Simulation summary

interstitial H near the interface of Si3N4 on the polar faces of Al0.25Ga0.75N, 5.0 Å into the amorphous Si3N4 from interface 1, the metal face, (0001), of Al0.25Ga0.75N against Si3N4, bonded to 1 N at charge +1, bonded to 1 Si at charge -1
functional: hybrid DFT (HSE06)
remark: one site in one model; shallow levels aren't counted; its depth differs with its charge
stable charge state at the VBM of Al0.25Ga0.75N: 1 e
lowest-energy charge state with the Fermi level at the Al0.25Ga0.75N CBM: -1 e

dangling bond of N3≡Ga• type near the SiO2 interface with both polar faces of Al0.25Ga0.75N, 0.5 Å from interface 1 on the Al0.25Ga0.75N side, metal-face Al0.25Ga0.75N(0001) in contact with SiO2
functional: DFT (r2SCAN)
remark: one site in one model; shallow levels aren't counted
stable charge state at the VBM of Al0.25Ga0.75N: 1 e
lowest-energy charge state with the Fermi level at the Al0.25Ga0.75N CBM: 0.00 e

an O vacancy near the interface of Al2O3 on Al0.25Ga0.75N(0001), 2.7 Å into the amorphous Al2O3 from interface 1, the Ga face, (0001), of Al0.25Ga0.75N against Al2O3, at a site bonded to 4 Al
functional: DFT (r2SCAN)
remark: one site in one model; shallow levels aren't counted; includes a wider rearrangement of the stack; a lower structure may be missing
stable charge state at the VBM of Al0.25Ga0.75N: 2 e
lowest-energy charge state with the Fermi level at the Al0.25Ga0.75N CBM: 0.00 e